Computed values

| formula | space group | case | functional | remark | density of states within about 0.4 eV of the Fermi level [states/eV per atom] | energy relative to the unstrained cell [meV/atom] | mean in-plane stress, positive in tension [GPa] |
|---|---|---|---|---|---|---|---|
| Pt5S3Se5Te2 | P3m1 | -2% biaxial strain in the (0001) plane | HSE06+D3(BJ) | doubtful: it relaxed to a cell whose proportions differ from the given one's by over 8% | 0.158 | 8.560 | -3.735 |